Calculated properties

Calculations on Co2AlRh3Se2S6 (space group R-3m) with r2SCAN+rVV10 yield a modulus of elasticity in shear of 48 GPa and a Young's modulus of elasticity of 124 GPa. Calculations on Ag2Sn2Te3 (space group P21/c) with r2SCAN+rVV10 yield a modulus of elasticity in shear of 10 GPa and a Young's modulus of elasticity of 29 GPa. Calculations on BaCu14O8 (space group Pban) with r2SCAN+U yield a modulus of elasticity in shear of 8 GPa and a Young's modulus of elasticity of 23 GPa. Calculations on YHfN2 (space group Fd-3m) with DFT (r2SCAN) yield a modulus of elasticity in shear of 165 GPa and a Young's modulus of elasticity of 398 GPa. Calculations on TaVC2 (space group R-3m) with DFT (r2SCAN) yield a modulus of elasticity in shear of 223 GPa and a Young's modulus of elasticity of 533 GPa. With DFT (r2SCAN), we obtain for Sc3P2S (space group P63/mmc) a modulus of elasticity in shear of 70 GPa and a Young's modulus of elasticity of 171 GPa. Calculations on AgAuHg (space group P3m1) with r2SCAN+rVV10 yield a modulus of elasticity in shear of 18 GPa and a Young's modulus of elasticity of 51 GPa. With DFT (r2SCAN), we obtain for LuHg2 (space group P6/mmm) a modulus of elasticity in shear of 31 GPa and a Young's modulus of elasticity of 83 GPa.